First-principles data

With DFT-HSE06, we obtain for Ru2CoAl4 in R-3m an elastic tensor component C33 of 296.6 GPa, an elastic tensor component C44 of 64.99 GPa, an isotropic Poisson ratio (VRH) of 0.306, a longitudinal wave velocity of the polycrystalline aggregate of 6.608 km s⁻¹, a speed of sound (shear waves, polycrystal) of 3.496 km s⁻¹ and a Debye temperature from elastic wave velocities of 483.1 K.
Calculations on HfZr4WN6 in P3m1 with DFT-PBEsol yield an elastic tensor component C33 of 517.4 GPa, an elastic tensor component C44 of 127.9 GPa, an isotropic Poisson ratio (VRH) of 0.270, a longitudinal wave velocity of the polycrystalline aggregate of 7.001 km s⁻¹, a speed of sound (shear waves, polycrystal) of 3.929 km s⁻¹ and a Debye temperature from elastic wave velocities of 579.0 K.
Calculations on CsYTlInI6 in R3 with DFT-PBEsol yield an elastic tensor component C33 of 12.42 GPa, an elastic tensor component C44 of 4.44 GPa, a maximum phonon frequency at Γ (simulation cell) of 153.6 1/cm, an E_mix (ref. CsYTl2I6 and CsYIn2I6, both R3) of -0.934 meV atom⁻¹, an isotropic Poisson ratio (VRH) of 0.415 and a longitudinal wave velocity of the polycrystalline aggregate of 1.753 km s⁻¹.
With DFT-HSE06, we obtain for FeAlGe in P4/nmm an elastic tensor component C33 of 313.9 GPa, an elastic tensor component C44 of 66.23 GPa, an isotropic Poisson ratio (VRH) of 0.251, a longitudinal wave velocity of the polycrystalline aggregate of 6.607 km s⁻¹, a speed of sound (shear waves, polycrystal) of 3.811 km s⁻¹ and a Debye temperature from elastic wave velocities of 523.2 K.